| Crystal | Symmetry | Case | Theory | Remark | Result |
|---|---|---|---|---|---|
| CB₄Cl₆O | R3m, rhombohedral | at 1 gigapascals | HSE06+D3 | - | calculated band gap Eg 5.34 eV |
| CoCuAgAl₃ | I4/mmm, tetragonal | - | HSE06 | - | calculated band gap Eg 0.00 eV |
| SiO2 | P21/c | -2.25% biaxial strain in the (100) plane | PBEsol | doubtful | lattice constant a 14.06 Å; b-axis lattice constant 4.919 Å; εzz (z normal to the (100) plane) 0.744 % |
| ZrMnRhGe | F4̄3m, cubic | - | BEEF-vdW | - | lowest optical-branch frequency at the BZ center (negative for an imaginary mode) 172.8 cm-1 |
| Mg3HgN2O | P4/mmm | - | PBEsol | - | bulk modulus K 122 GPa |
| BaMn2Si2 | I4/mmm | - | MACE-MPA-0 (machine-learned potential) | doubtful: it relaxed to a cell whose proportions differ from the given one's by over 8% | E_f -0.27 eV atom⁻¹ |
| MnPtCu₂ | I4/mmm, tetragonal | UUD spin structure | r²SCAN | - | net magnetic moment μ 0.36 μB/atom |
| MgHf₄TiNi₆ | Imm2, orthorhombic | under biaxial strain of -0.5% in the (001) plane | r²SCAN | - | lattice constant a 4.351 Å; b-axis lattice constant 6.246 Å; unit-cell parameter c 13.32 Å; theoretical density 10.44 g/cm³; mean distance to the closest neighbouring atom 2.585 Å; shortest Ni nearest-neighbour distance 2.502 Å |
| C₅H₅ClIAs | P2₁/m, monoclinic | - | r2SCAN+D3(BJ) | doubtful | hole effective mass (harmonic mean over directions) 3.482 m_e |
| WSn2 | Fddd | - | PBEsol | - | Hill shear modulus 80.23 GPa; Young's modulus E in the Hill approximation 202.0 GPa; Poisson's ratio νH in the Hill approximation 0.259; isotropic aggregate VP 4.655 km/s; aggregate shear-wave velocity VS 2.656 km/s; ΘD (elastic) 321.1 K |
| NaClF | I4/mmm, tetragonal | - | HSE06 | - | calculated band gap Eg 3.64 eV |
| Hf2NbGa2 | P4/mbm | - | r²SCAN | - | bulk modulus K 144 GPa |